When (benzene)(1,3-cyclohexadiene)ruthenium adsorbed on a full inhibitor layer of bis(dimethylamino)dimethylsilane (bound by SiMe2(NMe2)2 + H* → SiC4H12N* + C2H7N; 2.1 per nm²) on amorphous SiO2 surface with an OH density of 4.1 nm⁻² (1.45 nm² cell) is calculated with r2SCAN+rVV10 (remark: one patch of a glass that a learned potential made; the slab has a lower form), the shortest adsorbate–surface H–Si distance (H of the adsorbate, Si of the surface) is 2.93 Å, the precursor Ru height above the top non-hydrogen atom of the undisturbed layer is 1.2 Å and the Bader charge of the adsorbate is 0.00 e.